DFT results

NbZr2CN [C2]; r2SCAN-L; density of states N(E) averaged over approximately E_F ± 0.2 eV 0.373 states/eV per atom
NaZnP [P-6m2]; MS1; cell volume per atom 20.6 Å3/atom
PbH4 [C2/c], pressurized to 8 GPa; rVV10; frequency of the lowest Γ-point optical mode (negative values denote imaginary frequencies) 39.98 1/cm
Co4Y4SiGe3 [I4mm]; DFT (PBEsol); polycrystalline longitudinal sound velocity 5.215 km/s; polycrystalline shear wave velocity 2.963 km/s; Θ_D (elastic) 379.1 K
TiIrRhPt [Pmmm], -3% uniaxial strain along [100]; DFT (PBEsol); density of states N(E) averaged over approximately E_F ± 0.2 eV 0.457 states/eV per atom; ⟨v_F⟩ 5.592 10⁵ m/s; E_strain 12.74 meV/atom; uniaxial stress (tension positive) -9.636 GPa
SnSrCs2Te4 [I-42m]; PET-MAD-S 1.6 (machine-learned potential) (remark: without LO-TO splitting); highest-frequency Γ mode without LO–TO splitting 179 1/cm
TaAsO5 [P4/n]; DFT-LDA; electron effective mass m* 0.65 m0
Cu2MgSiTe3Se [Cm]; DFT-LDA; formation energy from the elements -0.28 eV/atom
W2SiGe3 [Amm2]; r2SCAN meta-GGA; e-ph coupling constant 0.101; electron mean free path at 300 K 29.71 nm
ordered Cs0.4Li0.6At [C2/m]; PET-MAD-S 1.6 (machine-learned potential) (remark: doubtful: it relaxed to a cell whose proportions differ from the given one's by over 8%; without LO-TO splitting); highest-frequency Γ mode without LO–TO splitting 283 1/cm
InAgZr [F-43m]; GAM; frequency of the lowest Γ-point optical mode (negative values denote imaginary frequencies) 142.3 1/cm
SnGaSb [P-3m1]; DFT-LDA; cell volume per atom 29.9 Å3/atom
Nb4InSiC2 [P-6m2]; r2SCAN meta-GGA; ρ_ab (phonon-limited, 300 K) 25.69 μΩ·cm; phonon-induced electrical resistivity in the c direction at 300 K 73.82 μΩ·cm; e-ph coupling constant 0.350; electron mean free path at 300 K 6.769 nm
AlY3Mg2 [P-3m1], lattice fixed to that of Mg2Y3In; HSE06 hybrid DFT; calculated bandgap energy 0.00 eV
AlNbO4 [Cmmm], on the lattice of TiNbO4; DFT (PBEsol); frequency of the lowest Γ-point optical mode (negative values denote imaginary frequencies) -28.82 1/cm
ZnPtHf [Cmcm]; r2SCAN meta-GGA; intrinsic resistivity at 300 K 33.8 μΩ·cm